{"formula": "an O vacancy near the interface of amorphous HfO2 on amorphous SiO2", "case": "1.5 Å into the amorphous SiO2 from interface 1", "xc": "DFT (r2SCAN)", "remark": "one site in one model; the carrier is trapped on other atoms nearby; the same calculation in HSE06 missed its lab check", "thermodynamic transition level ε(0/-1) relative to the valence band maximum of amorphous HfO₂ [eV]": 4.44}